GAM gives rhombohedral Co-Pd compound CoPd₃ (11-20) (R-3m, #166) (slab thickness = 8.1 Å) a DOS within ~0.2 eV of EF of 1.243 states/eV per atom, a spin polarisation of the electronic states near the Fermi level of -68.74 % and a highest spin moment of any atom of 2.212 Bohr magnetons.
DFT-r2SCAN predicts that a nitrogen substitutional on oxygen (site 2 of 3) in orthorhombic Y₄S₃O₄ (Amm2, #38) (1 out of 12) has a ΔE_sub of 5.96 eV.